DFT results

compound & symmetry & functional & PBEsol orientation-averaged coefficient of linear thermal expansion α at room temperature in the full quasiharmonic approximation [ppm/K] & proportion of the expansion from γ > 0 modes offset by γ < 0 modes at room temperature in PBEsol [%] \\
\hline
La₃Lu₄YO₁₂ & #6 & PBEsol & 8.6 & 0.0 \\
Cs2Ba3GeCl4 & Immm & PBEsol & 48.4 & 5 \\